Crystal, Symmetry, Case, Theory, Remark, Magnetization M [μB/atom], observed
Cu2CrBr6, R-3, on the lattice of Cu2MoBr6, LDA, -, 0.25, -
Sr₂FeNbO₆, "Fm3̄m, cubic", -, PBEsol, not the ground state; doubtful: two programs disagree under PBEsol, 0.42, -
MnGaAl, P42/mmc, -, v2-sregTM, -, 0.49, -
HgCrF₆, "R3̄, rhombohedral", -, vdW-DF-cx, -, 0.25, -
Mn₂CoSn₃, "Cmmm, orthorhombic", -, PBEsol+SOC, doubtful: the result may owe much to the strain of another method's geometry, 0.95, -
EuIr2Ge2, I4/mmm, on the lattice of CaIr2Ge2, MS-PBEl, -, 1.37, -
CoZnSn₂O₆, "R3, rhombohedral", -, PBEsol+SOC, -, 0.30, -
Nb2Mn, I4/mcm, -, MS0, -, 0.41, -
Heusler MnCo₂Ge, -, at a pressure of 2.5 GPa, PBEsol, -, 1.25, "MnCo2Ge (Fm-3m) at ambient pressure: saturation moment per atom 1.27 μB (low temperature compared to Tc, SQUID magnetometry)"
Pt₂NiGa, "P4/mmm, tetragonal", [001]–[100] shear strain: +2.25%, HSE12s, "doubtful: the cells may be in different spin or electronic states, so their differences needn't come from the stated change", 0.42, -
monoclinic NiWO₄, -, "(001) biaxial strain, ε = -1%", PBEsol, not the ground state, 0.33, -
GdNbO₄, "I4₁/amd, tetragonal", in the GdVO₄ lattice, PBEsol, -, 1.17, -
W₂Cr₃Fe, "Amm2, orthorhombic", -, PBEsol, -, 0.34, -
Co₅Si, "Amm2, orthorhombic", -, PBEsol, doubtful: it relaxed to a cell whose proportions differ from the given one's by over 8%, 1.03, -
AgNi₂VS₄, "P4̄2m, tetragonal", uniaxial strain ∥ [110]: +2.4%, HSE06, -, 0.25, -
Mn2PtB2, Cmmm, -, HSE06, -, 1.67, -
FeCoGa2, C2/m, -, r2SCAN+rVV10, doubtful: it relaxed to a cell whose proportions differ from the given one's by over 8%, 0.25, -
CrAu₅, "Cmmm, orthorhombic", "(001) biaxial strain, ε = -1.5%", LDA, -, 0.00, -
NiCr₂SnO₆, "R3, rhombohedral", -, AM05, -, 0.40, -
WVS₃Se, "P3m1, trigonal", "(0001) biaxial strain, ε = +0.5%", HSE06+D3(BJ), -, 0.17, -
Mn6GaSn2Si3, Cmmm, at 16 GPa, r2SCAN, -, 0.52, -
Rh2NiSb, I4/mmm, -, HISS, -, 0.42, -
Au₂Ni₃, "I4/mmm, tetragonal", at a pressure of 3 GPa, PBEsol, -, 0.24, -
CoNi₃, "C2/m, monoclinic", -, HSE03, doubtful: the cell isn't fully relaxed, 1.15, "CoNi3 (Fm-3m): saturation moment per atom 0.9 μB (extrapolated to 0 K and infinite field, magnetic induction)"
Ir₂MnAl, "P4/mmm, tetragonal", -, HSE03, -, 1.12, -
MnNiPdSe6, P312, -, PBEsol, not the ground state, 0.32, -
ZrFe2Ga, Fm-3m, -, MS2, -, 0.20, -
Ca2MnSeO6, I4/m, -, PBEsol, not the ground state, 0.30, -
Co₃Ni, "Pm3̄m, cubic", -, r2SCAN+SOC, -, 1.56, -
NbTi2, Fd-3m, -, r2SCAN+rVV10, -, 0.71, -
BaCrSO, P21/m, -, HSE06, -, 0.00, -
KFeI4, P-4, -, TASK, -, 0.00, -